DFT results

| crystal | symmetry | case | theory | remark | result |
|---|---|---|---|---|---|
| orthorhombic intermetallic CaMgGa | Pmmn, #59 | - | DFT (r2SCAN) | - | Mg quadrupolar coupling magnitude 3.34 MHz; position of the highest-frequency peak in the magnesium NQR spectrum 0.919 MHz; V_zz at the Ga nucleus 4.79 ×10²¹ V/m²; Ga quadrupolar asymmetry parameter η_Q 0.56; Ga quadrupolar coupling magnitude 19.8 MHz; position of the highest-frequency peak in the gallium NQR spectrum 10.4 MHz |
| tetragonal intermetallic SrY2Au2 | P4/mbm, #127 | - | DFT (r2SCAN) | - | unscreened Drude plasma frequency ħω_p 2.81 eV; unscreened plasma energy (minimum over polarisation directions) 2.63 eV; first (lowest) plasmon energy 3.52 eV; transparency bandwidth above the plasmon resonance 0.00 eV; plasmonic figure of merit −ε′/ε″ at 633 nm 0.67; fraction of incident sunlight absorbed by an opaque specimen 39 % |
| rhombohedral Na2SiTeO6 | R3, #146 | - | DFT (r2SCAN) | - | m_h (∥ ab) 11 m_0; hole eff. mass (c direction) 40 m_0 |
| monoclinic Sr5PbO6 (strontium lead oxide) | C2/m, #12 | - | hybrid DFT (HSE06) | - | calculated minimum direct energy gap 4.22 eV; calculated band-gap energy (incl. SOC) 3.77 eV; calculated E_g^dir (with SOC) 3.77 eV |
| triclinic NiH10P4O16 | P-1, #2 | - | r²SCAN+U+rVV10 | - | O 2p electron count per atom (filled states) 5.0; occupied O 2p band centre relative to the VBM -3.33 eV |
| monoclinic Y2ScHfAs4 (yttrium scandium hafnium arsenide) | P2/m, #10 | - | DFT (r2SCAN) | - | average Bader volume per Y atom 15.3 Å3; average Bader volume per Sc atom 11.2 Å3; average Bader volume per Hf atom 14.5 Å3; average Bader volume per As atom 30.2 Å3 |
| rhombohedral intermetallic Cu3Au3Ga2 | R32, #155 | - | DFT (r2SCAN) | - | intraband plasma frequency 6.11 eV; √⟨v_F²⟩ 9.26 ×10⁵ m/s; figure of merit ρ_0λ 12.6 ×10⁻¹⁶ Ω m²; ω_p,min 6.08 eV; Drude plasma energy (maximum over directions) 6.13 eV; best-axis ρλ 12.6 ×10⁻¹⁶ Ω m² |
| orthorhombic CaLaO4B | Pnma, #62 | - | DFT (r2SCAN) | - | energy separation ΔE to the next valence band 0.12 eV |
| monoclinic La2Ni6AlSi (lanthanum nickel aluminum silicide) | C2/m, #12 | - | DFT (r2SCAN) | - | Re ε_r at 633 nm wavelength -8.9; dielectric loss factor ε″ at 633 nm wavelength 20 |
| monoclinic La4PTeS2 | P2/m, #10 | - | r²SCAN+rVV10 | - | average Bader volume per La atom 23.1 Å3; average Bader volume per P atom 32.8 Å3; average Bader volume per Te atom 39.3 Å3; average Bader volume per S atom 29.3 Å3 |
| Ti4CrMn5 | P4/mmm | - | DFT (r2SCAN) | - | chromium site moment -2.91 μ_B |
| triclinic VSbO2F6 | P-1, #2 | - | r²SCAN+rVV10 | - | Sb quadrupolar coupling magnitude 107 MHz; position of the highest-frequency peak in the antimony NQR spectrum 31.2 MHz |
| monoclinic K3HgO (potassium mercury oxide) | P21/m, #11 | - | r²SCAN+rVV10 | - | formation energy from the elements -0.78 eV/atom |
| tetragonal Nb2AlSb3 (niobium aluminum antimonide) | P-4m2, #115 | - | DFT (r2SCAN) | - | calculated electronic band gap 0.00 eV |
| cubic intermetallic TiCo4Rh | F-43m, #216 | - | DFT (r2SCAN) | - | intraband plasma frequency 3.11 eV; √⟨v_F²⟩ 2.45 ×10⁵ m/s; figure of merit ρ_0λ 16.7 ×10⁻¹⁶ Ω m²; degree of transport spin polarisation 59 % |
| tetragonal intermetallic Ba2Ag3ZnAl4 | P-4m2, #115 | - | DFT (r2SCAN) | - | average Bader volume per Ba atom 26.6 Å3; average Bader volume per Ag atom 29.6 Å3; average Bader volume per Zn atom 22.9 Å3; average Bader volume per Al atom 17.4 Å3 |
| Zr2Ir2BiSb | Pm | 193Ir Mössbauer spectrum | DFT (r2SCAN) | - | average isomer shift relative to Ir metal 0.30 mm/s |
| monoclinic BiSn5Se6 (bismuth tin selenide) | C2/m, #12 | - | r²SCAN+rVV10 | - | Bi 6s electron count per atom (filled states) 2.0; occupied Bi 6s band center relative to the Fermi level -11.54 eV; Bi 6p electron count per atom (filled states) 2.5; Sn 5s electron count per atom (filled states) 1.9; occupied Sn 5s band center relative to the Fermi level -6.73 eV; Sn 5p electron count per atom (filled states) 1.8 |
| tetragonal intermetallic BaIrZn2In | P4/mmm, #123 | - | DFT (r2SCAN) | - | Re ε_r at 633 nm wavelength 13; dielectric loss factor ε″ at 633 nm wavelength 9.1 |
| tetragonal intermetallic MgPd2In | P4/mmm, #123 | - | DFT (r2SCAN) | - | closest Mg–Pd contact distance 2.78 Å; closest Pd–In contact distance 2.78 Å |
| triclinic NaHgBr3 (sodium mercury bromide) | P-1, #2 | - | r²SCAN+rVV10 shifted to the HSE06 gap | - | n at 589 nm along the indicatrix axis 30° from the crystallographic c axis 1.92; refractive index n at 59° from [010] (λ = 589 nm) 1.99; refractive index n at 33° from [010] (λ = 589 nm) 2.19 |
| LaPd5Au2 | I4/mmm | - | DFT (r2SCAN) | - | width of the hyperbolic region 0.00 eV; mean interband ε″ (800–2500 nm) 33 |
| trigonal PtCrRhO6 (platinum chromium rhodium oxide) | P-31c, #163 | - | DFT (r2SCAN) | - | rigidity modulus 104 GPa; Young's modulus E 272 GPa; Poisson's ratio ν 0.31; D_calc 8.20 g/cm^3; K 236 GPa; universal anisotropic index 0.96 |
| monoclinic Nd3Si2S8I | C2/c, #15 | - | r²SCAN shifted to the HSE06 gap | 4f levels left out | direct absorption onset at α = 1 μm⁻¹ 3.75 eV; calculated absorption onset relative to the band gap 0.24 eV; direct absorption onset at α = 10 μm⁻¹ 4.07 eV; α at 589 nm (direct transitions only) 0.00 per μm; ideal solar cell efficiency for a 0.5 μm thick absorber with direct absorption only 0.5 % |